DFT results

According to PET-MAD-S 1.6 (machine-learned potential), NbMo3Se6Te2 [Cm, no. 8] (remark: doubtful: it includes the strain energy of another functional's geometry) has an E_f of -0.68 eV atom⁻¹.
At the DFT (r2SCAN) level, MgAg4As2 [R-3m, no. 166] shows an E_f of -0.07 eV atom⁻¹.
According to hybrid DFT (HSE06), Zn2Ta3O8 [C2/m, no. 12] (remark: doubtful: it includes the strain energy of another functional's geometry) has an E_f of -2.22 eV atom⁻¹.
At the r²SCAN+SOC level, In3P2Sb [I4/mmm] shows an E_f of -0.01 eV atom⁻¹.